| Compound | Space group | Functional | Result |
|---|---|---|---|
| Sr4YTi3O12 | Im-3m | r²SCAN | R(450 nm) 16 %; R(550 nm) 13 %; R(633 nm) 12 %; R(650 nm) 12 % |
| Sc2Mg3Cu2 | Cmmm, orthorhombic | r²SCAN | product of resistivity and electron mean free path along the least favourable axis 23.4 ×10⁻¹⁶ Ω m² |
| In2Se2S | I41md | r²SCAN+rVV10 | EFG Vzz (In) -10.7 ×10²¹ V/m²; EFG asymmetry parameter η at the In site 0.43; In quadrupolar coupling constant CQ (absolute value) 200 MHz; max. NQR freq. (In) 32.8 MHz; EFG Vzz (Se) -9.24 ×10²¹ V/m²; EFG asymmetry parameter η at the Se site 0.29 |
| Mg2Ni3P | P6_3/mmc, hexagonal | r²SCAN | volume per atom 12.6 Å^3/atom |